| Compound | Case | Functional | Remark | Result |
|---|---|---|---|---|
| Ti in place of Si at the interface of SiO2 on Si(001), abrupt model | 1.69×10¹⁴ per cm² | DFT (r2SCAN) | another sort of site lies lower; energies inside the oxide are probably several eV too high; an idealized interface; this method failed its lab check | energy relative to the main interface site (as an interstitial, in the interior of Si) 2.15 eV; energy relative to the main interface site (in place of Si, in the interior of Si) 2.79 eV; energy relative to the main interface site (in place of Si, in the sixth atomic layer of Si) 2.77 eV; energy relative to the main interface site (in place of Si, in the third atomic layer of Si) 2.79 eV; energy relative to the main interface site (in place of Si, in the first atomic layer of Si) 0.34 eV; energy relative to the main interface site (in place of Si, in the interface) 0.00 eV |
| zinc substitution for indium at the TiN(001)/InP(001) interface | areal density 1.43 × 10¹⁴ cm⁻² | DFT (r2SCAN) | a nearly equal site gives another shift; an idealized interface; this method failed its lab check on Si and Ge | energy relative to the main interface site (in place of In, in the interior of InP) 0.52 eV; energy relative to the main interface site (in place of In, in the sixth atomic layer of InP) 0.32 eV; energy relative to the main interface site (in place of In, in the fourth atomic layer of InP) 0.05 eV; energy relative to the main interface site (in place of In, in the second atomic layer of InP) 0.00 eV |
| C substituting for Si at the NiSi(100)/Si(111) interface | areal density 1.3 × 10¹⁴ cm⁻² | hybrid DFT (HSE06) | another sort of site lies lower; the contact is strongly strained; an idealized interface; the same calculation in r2SCAN failed its lab check | energy relative to the main interface site (in place of Si, in the interior of Si) 0.29 eV; energy relative to the main interface site (in place of Si, in the third atomic layer of Si) 0.14 eV; energy relative to the main interface site (in place of Si, in the second atomic layer of Si) 0.00 eV; energy relative to the main interface site (as an interstitial, in the interface) -0.36 eV; energy relative to the main interface site (in place of Si, in the interior of NiSi) 2.61 eV |
| Bi in place of As at the interface of Al0.25Ga0.75As on GaAs(001) | 1.56×10¹⁴ per cm² | DFT (r2SCAN) | - | energy relative to the main interface site (in place of As, in the interior of GaAs) 0.00 eV; energy relative to the main interface site (in place of As, in the eighth atomic layer of GaAs) 0.00 eV; energy relative to the main interface site (in place of As, in the fourth atomic layer of GaAs) 0.00 eV; energy relative to the main interface site (in place of As, in the second atomic layer of GaAs) 0.00 eV; energy relative to the main interface site (in place of As, in the first atomic layer of Al0.25Ga0.75As) 0.09 eV; energy relative to the main interface site (in place of As, in the interior of Al0.25Ga0.75As) 0.10 eV |
| Pt dopant on the interfacial Ti site of the Ti5Si3(10-11)/Si(001) contact | areal density 1.69 × 10¹⁴ cm⁻² | hybrid DFT (HSE06) | another sort of site lies lower; a nearly equal site gives another shift; the contact is strongly strained; an idealized interface; the same calculation in r2SCAN failed its lab check | energy relative to the main interface site (in place of Si, in the first atomic layer of Si) -0.56 eV; energy relative to the main interface site (in place of Ti, in the first atomic layer of Ti5Si3) 0.00 eV; energy relative to the main interface site (in place of Ti, in the interior of Ti5Si3) 0.19 eV |
| Ge substituting for Si at the NiSi2(001)/Si(001) interface | areal density 1.69 × 10¹⁴ cm⁻² | DFT (r2SCAN) | an idealized interface; this method failed its lab check | energy relative to the main interface site (in place of Si, in the interior of Si) 0.00 eV; energy relative to the main interface site (in place of Si, in the seventh atomic layer of Si) 0.00 eV; energy relative to the main interface site (in place of Si, in the third atomic layer of Si) 0.00 eV; energy relative to the main interface site (in place of Si, in the second atomic layer of Si) 0.13 eV; energy relative to the main interface site (in place of Si, in the first atomic layer of Si) 0.28 eV; energy relative to the main interface site (in place of Si, in the interior of NiSi2) 0.56 eV |
| As in place of Si at the interface of C49-TiSi2(131) on Si(111) | 1.3×10¹⁴ per cm² | hybrid DFT (HSE06) | an idealized interface; the same calculation in r2SCAN failed its lab check | energy relative to the main interface site (in place of Si, in the interior of Si) 1.25 eV; energy relative to the main interface site (in place of Si, in the third atomic layer of Si) 0.57 eV; energy relative to the main interface site (in place of Si, in the first atomic layer of Si) 0.00 eV; energy relative to the main interface site (in place of Si, in the interior of C49-TiSi2) 1.28 eV |
| Zn substituting for Ga at the Pt(001)/GaAs(001) interface | areal density 1.56 × 10¹⁴ cm⁻² | DFT (r2SCAN) | an idealized interface; this method failed its lab check on Si and Ge | energy relative to the main interface site (in place of Ga, in the interior of GaAs) 0.46 eV; energy relative to the main interface site (in place of Ga, in the seventh atomic layer of GaAs) 0.35 eV; energy relative to the main interface site (in place of Ga, in the third atomic layer of GaAs) 0.00 eV; energy relative to the main interface site (in place of Ga, in the first atomic layer of GaAs) 0.21 eV |
| ErAs(001)//GaAs(001) interface (As-terminated), Si_Ga substitutional | areal density 1.56 × 10¹⁴ cm⁻² | hybrid DFT (HSE06) | a nearly equal site gives another shift; a lone dopant may differ; an idealized interface; the same calculation in r2SCAN failed its lab check on Si and Ge | energy relative to the main interface site (in place of Ga, in the interior of GaAs) 1.10 eV; energy relative to the main interface site (in place of Ga, in the fourth atomic layer of GaAs) 0.08 eV; energy relative to the main interface site (in place of Ga, in the second atomic layer of GaAs) 0.00 eV |
| W dopant on the interfacial Ni site of the NiSi(100)/Si(111) contact | areal density 1.3 × 10¹⁴ cm⁻² | DFT (r2SCAN) | the contact is strongly strained; an idealized interface; this method failed its lab check | energy relative to the main interface site (as an interstitial, in the interior of Si) 3.22 eV; energy relative to the main interface site (in place of Ni, in the first atomic layer of NiSi) 0.54 eV; energy relative to the main interface site (in place of Ni, in the fourth atomic layer of NiSi) 0.00 eV; energy relative to the main interface site (in place of Ni, in the interior of NiSi) 0.72 eV |
| P substituting for Si at the Er3Si5(0001)/Si(111) interface | areal density 1.3 × 10¹⁴ cm⁻² | DFT (r2SCAN) | a lone dopant may differ; an idealized interface; this method failed its lab check | energy relative to the main interface site (in place of Si, in the second atomic layer of Er3Si5) 0.00 eV; energy relative to the main interface site (in place of Si, in the interior of Er3Si5) -0.05 eV |
| interstitial fluorine atom at the interface of In0.25Ga0.75N grown on (0001)-oriented GaN | areal density 2.85 × 10¹⁴ cm⁻² | DFT (r2SCAN) | - | energy relative to the main interface site (as an interstitial, in the interior of GaN) 0.65 eV; energy relative to the main interface site (as an interstitial, in the interface) 0.00 eV; energy relative to the main interface site (as an interstitial, in the interior of In0.25Ga0.75N) -0.03 eV |
| S-for-Si substitution at the abrupt interface of SiO2 with (111)-oriented Si | areal density 1.95 × 10¹⁴ cm⁻² | DFT (r2SCAN) | another sort of site lies lower; energies inside the oxide are probably several eV too high; a lone dopant may differ; an idealized interface; this method failed its lab check | energy relative to the main interface site (in place of O, in the interior of SiO2) -0.98 eV; energy relative to the main interface site (in place of Si, in the interior of SiO2) 8.26 eV |
| Cd-for-Ga or Cd-for-In substitution at the heterointerface of In0.5Ga0.5P on (001)-oriented GaAs | areal density 1.56 × 10¹⁴ cm⁻² | DFT (r2SCAN) | - | energy relative to the main interface site (in place of In, in the interior of In0.5Ga0.5P) 0.29 eV; energy relative to the main interface site (in place of Ga, in the interior of In0.5Ga0.5P) 0.15 eV |
| H_i at the Pt(001)/GaAs(001) interface | areal density 1.56 × 10¹⁴ cm⁻² | DFT (r2SCAN) | an idealized interface; this method failed its lab check on Si and Ge | energy relative to the main interface site (as an interstitial, in the interior of GaAs) 1.90 eV; energy relative to the main interface site (as an interstitial, in the interface) 0.00 eV; energy relative to the main interface site (as an interstitial, in the interior of Pt) 0.61 eV |
| B substituting for Si at the IrSi(001)/Si(111) interface | areal density 1.3 × 10¹⁴ cm⁻² | hybrid DFT (HSE06) | another sort of site lies lower; the contact is strongly strained; an idealized interface; the same calculation in r2SCAN failed its lab check | energy relative to the main interface site (in place of Si, in the interior of Si) 0.60 eV; energy relative to the main interface site (in place of Si, in the third atomic layer of Si) 0.39 eV; energy relative to the main interface site (in place of Si, in the first atomic layer of Si) 0.00 eV; energy relative to the main interface site (in place of Si, in the interior of IrSi) 1.50 eV |
| C in place of N at the interface of ZrB2(0001) on GaN(0001) | 2.85×10¹⁴ per cm² | DFT (r2SCAN) | a lone dopant may differ; an idealized interface; this method failed its lab check on Si and Ge | energy relative to the main interface site (in place of N, in the interior of GaN) 1.06 eV; energy relative to the main interface site (in place of N, in the sixth atomic layer of GaN) 0.92 eV; energy relative to the main interface site (in place of N, in the fourth atomic layer of GaN) 0.64 eV; energy relative to the main interface site (in place of N, in the second atomic layer of GaN) 0.00 eV |
| Al(001) contact on As-terminated GaAs(001) with Ga replaced by Ge at the interface | areal density 1.56 × 10¹⁴ cm⁻² | DFT (r2SCAN) | an idealized interface; this method failed its lab check on Si and Ge | energy relative to the main interface site (in place of Ga, in the interior of GaAs) 0.61 eV; energy relative to the main interface site (in place of Ga, in the sixth atomic layer of GaAs) 0.46 eV; energy relative to the main interface site (in place of Ga, in the fourth atomic layer of GaAs) 0.27 eV; energy relative to the main interface site (in place of Ga, in the second atomic layer of GaAs) 0.00 eV |
| platinum impurity on the Ti site at the C49 TiSi2(010)/Si0.5Ge0.5(001) interface | areal density 1.62 × 10¹⁴ cm⁻² | DFT (r2SCAN) | another sort of site lies lower; an idealized interface; this method failed its lab check | energy relative to the main interface site (in place of Si, in the interior of Si0.5Ge0.5) 1.53 eV; energy relative to the main interface site (in place of Ge, in the interior of Si0.5Ge0.5) 1.48 eV; energy relative to the main interface site (in place of Si, in the first atomic layer of Si0.5Ge0.5) -0.38 eV; energy relative to the main interface site (in place of Ge, in the first atomic layer of Si0.5Ge0.5) -0.45 eV; energy relative to the main interface site (in place of Ti, in the second atomic layer of C49-TiSi2) 0.00 eV; energy relative to the main interface site (in place of Ti, in the interior of C49-TiSi2) 2.37 eV |
| Sn-for-Ge or Sn-for-Si substitution at the heterointerface of SiO2 on (001)-oriented Si0.5Ge0.5 | areal density 1.62 × 10¹⁴ cm⁻² | hybrid DFT (HSE06) | energies inside the oxide are probably several eV too high; an idealized interface; this method failed its lab check | energy relative to the main interface site (in place of Si, in the interior of Si0.5Ge0.5) 0.12 eV; energy relative to the main interface site (in place of Ge, in the third atomic layer of Si0.5Ge0.5) 0.00 eV; energy relative to the main interface site (in place of Si, in the third atomic layer of Si0.5Ge0.5) -0.01 eV; energy relative to the main interface site (in place of Si, in the interior of SiO2) 4.57 eV |
| Sn substituting for Si at the NiSi(101)/Si(111) interface | areal density 1.95 × 10¹⁴ cm⁻² | DFT (r2SCAN) | an idealized interface; this method failed its lab check | energy relative to the main interface site (in place of Si, in the interior of Si) 0.54 eV; energy relative to the main interface site (in place of Si, in the sixth atomic layer of Si) 0.51 eV; energy relative to the main interface site (in place of Si, in the third atomic layer of Si) 0.41 eV; energy relative to the main interface site (in place of Si, in the second atomic layer of Si) 0.30 eV; energy relative to the main interface site (in place of Si, in the first atomic layer of Si) 0.35 eV; energy relative to the main interface site (in place of Si, in the first atomic layer of NiSi) 0.00 eV |
| substitutional Sb on Ge or Si sites at the Ge/Si(001) interface | areal density 1.69 × 10¹⁴ cm⁻² | DFT (r2SCAN) | - | energy relative to the main interface site (in place of Ge, in the interior of Ge) 0.16 eV |
| Cl in an interstitial site at the interface between NiSi2(110) and the Si(110) substrate | areal density 1.59 × 10¹⁴ cm⁻² | DFT (r2SCAN) | another sort of site lies lower; an idealized interface; this method failed its lab check | energy relative to the main interface site (as an interstitial, in the interior of Si) 0.76 eV; energy relative to the main interface site (in place of Si, in the first atomic layer of Si) -1.04 eV; energy relative to the main interface site (as an interstitial, in the interface) 0.00 eV; energy relative to the main interface site (in place of Si, in the interior of NiSi2) 1.07 eV; energy relative to the main interface site (as an interstitial, in the interior of NiSi2) 3.52 eV |
| beryllium occupying Ge or Si lattice sites at the interface of Si0.5Ge0.5 on (110)-oriented silicon | areal density 1.19 × 10¹⁴ cm⁻² | DFT (r2SCAN) | the alloy is an ordered stand-in | energy relative to the main interface site (in place of Si, in the second atomic layer of Si0.5Ge0.5) 0.00 eV; energy relative to the main interface site (in place of Ge, in the second atomic layer of Si0.5Ge0.5) 0.04 eV; energy relative to the main interface site (in place of Ge, in the interior of Si0.5Ge0.5) -0.05 eV; energy relative to the main interface site (in place of Si, in the interior of Si0.5Ge0.5) -0.08 eV |
| P-for-Si substitution at the abrupt interface of SiO2 with (001)-oriented Si | areal density 1.69 × 10¹⁴ cm⁻² | DFT (r2SCAN) | energies inside the oxide are probably several eV too high; an idealized interface; this method failed its lab check | energy relative to the main interface site (in place of Si, in the interior of SiO2) 4.79 eV |
| Be in place of Ge or Si at the interface of Si0.5Ge0.5 on Ge(001) | 1.55×10¹⁴ per cm² | DFT (r2SCAN) | the alloy is an ordered stand-in | energy relative to the main interface site (in place of Ge, in the interior of Ge) -0.07 eV; energy relative to the main interface site (in place of Ge, in the sixth atomic layer of Ge) -0.05 eV; energy relative to the main interface site (in place of Ge, in the third atomic layer of Ge) 0.00 eV; energy relative to the main interface site (in place of Ge, in the second atomic layer of Ge) 0.04 eV; energy relative to the main interface site (in place of Ge, in the first atomic layer of Ge) 0.18 eV; energy relative to the main interface site (in place of Si, in the first atomic layer of Si0.5Ge0.5) 0.20 eV |
| La dopant on the interfacial Ni site of the NiSi(010)/Si(001) contact | areal density 1.69 × 10¹⁴ cm⁻² | hybrid DFT (HSE06) | another sort of site lies lower; a lone dopant may differ; an idealized interface; the same calculation in r2SCAN failed its lab check | energy relative to the main interface site (in place of Ni, in the second atomic layer of NiSi) 0.00 eV; energy relative to the main interface site (in place of Si, in the second atomic layer of NiSi) -0.05 eV; energy relative to the main interface site (in place of Ni, in the interior of NiSi) 3.25 eV |
| B substituting for Si at the TaSi2(10-10)/Si(001) interface | areal density 1.12 × 10¹⁴ cm⁻² | hybrid DFT (HSE06) | a nearly equal site gives another shift; the contact is strongly strained; this method puts another site lower; an idealized interface; the same calculation in r2SCAN failed its lab check | energy relative to the main interface site (in place of Si, in the interior of Si) 0.82 eV; energy relative to the main interface site (in place of Si, in the third atomic layer of Si) 0.28 eV; energy relative to the main interface site (in place of Si, in the second atomic layer of Si) 0.00 eV; energy relative to the main interface site (in place of Si, in the first atomic layer of TaSi2) -0.06 eV; energy relative to the main interface site (as an interstitial, in the interface) -0.07 eV; energy relative to the main interface site (in place of Si, in the interior of TaSi2) 0.74 eV |
| lead occupying Ge or Si lattice sites at the interface of Si0.5Ge0.5 on (110)-oriented silicon | areal density 1.19 × 10¹⁴ cm⁻² | DFT (r2SCAN) | the alloy is an ordered stand-in | energy relative to the main interface site (in place of Ge, in the interior of Si0.5Ge0.5) 0.05 eV; energy relative to the main interface site (in place of Si, in the interior of Si0.5Ge0.5) 0.02 eV |
| Ge in place of Si at the interface of CoSi2(001) on Si(001), with half a plane of Co | 1.69×10¹⁴ per cm² | hybrid DFT (HSE06) | the contact is strongly strained; an idealized interface; the same calculation in r2SCAN failed its lab check | energy relative to the main interface site (in place of Si, in the interior of Si) 0.02 eV; energy relative to the main interface site (in place of Si, in the third atomic layer of Si) 0.00 eV; energy relative to the main interface site (in place of Si, in the second atomic layer of Si) 0.01 eV; energy relative to the main interface site (in place of Si, in the interior of CoSi2) 0.61 eV |
| Bi_(Ge,Si) at the C49-TiSi2(010)/Si0.5Ge0.5(001) interface | areal density 1.62 × 10¹⁴ cm⁻² | DFT (r2SCAN) | a lone dopant may differ; an idealized interface; this method failed its lab check | energy relative to the main interface site (in place of Si, in the interior of C49-TiSi2) 2.93 eV |
| Se substituting for Si at the TiSi(101)/Si(001) interface | areal density 1.69 × 10¹⁴ cm⁻² | DFT (r2SCAN) | a nearly equal site gives another shift; an idealized interface; this method failed its lab check | energy relative to the main interface site (in place of Si, in the interior of Si) 1.45 eV; energy relative to the main interface site (in place of Si, in the seventh atomic layer of Si) 1.40 eV; energy relative to the main interface site (in place of Si, in the third atomic layer of Si) 0.72 eV; energy relative to the main interface site (in place of Si, in the second atomic layer of Si) 0.09 eV; energy relative to the main interface site (in place of Si, in the first atomic layer of Si) 0.34 eV; energy relative to the main interface site (in place of Si, in the first atomic layer of TiSi) 0.00 eV |